Calculated properties

Within HSE06, the (100) surface of Pt$_2$NiCu$_3$ in C2/m, #12 (film 15.6 angstroms in thickness) (remark: doubtful: it includes the strain energy of another functional's geometry) is found to have a surface energy of 1.9 J/m2.
Within PBEsol, Cu-site Cd in Cs$_5$CuO$_2$Te in P4/mmm, #123 (site fraction 1/4) is found to have a substitution energy of 1.1 eV.
P-site Se (site 3 of 4) in InGa$_7$P$_8$ in Amm2, #38 (site fraction 1/16) was studied in HSE06, where its calculated widest gap near the Fermi level equals 1.781 eV and its calculated gap between filled and empty levels equals 0.000 eV.
A neutral missing N atom (site 2 of 3) in In$_3$Al$_2$N$_3$As$_2$ in Cm, #8 (30-atom cell, μ$_i$ = μ$_i$(pure element)) was studied in r2SCAN, where its formation energy equals 2.4 eV.